Calculated properties

We ran r²SCAN+rVV10 on a surface Ru atom (bonded to 9 Ru, and to C and Ru of the adsorbate; level with the adsorbate-free surface's top heavy atom) beside reacted Ru(EtCp)2 (rearranged) on clean (0001) surface of ruthenium (coverage 0.99 per nm²) (remark: other products may be lower) and found that its Ru-Ru bond length (min) is 2.58 Å, its longest Ru–Ru bond length is 2.78 Å, its Ru(surface)-C(adsorbate) bond distance is 2.15 Å and its Ru–Ru bond length to the adsorbate is 2.64 Å.